Calculated properties

Formula; Case; Theory; Remark; Nuclear quadrupole coupling constant C_Q of ¹⁷O [MHz]
amorphous InGaZnO4; "O atom (bonded to 4 In; 2.79 Å from the defect) at interstitial H (charge -1; as H on metal; nearest metals Zn at 1.8 Å, In at 1.8 Å, In at 2.6 Å, In at 3.2 Å and Ga at 3.3 Å)"; HSE06 on r2SCAN geometries; "such values missed their lab check; a learned potential made the glass; usually not the lowest form at this charge; includes a lasting rearrangement of the glass"; 3.25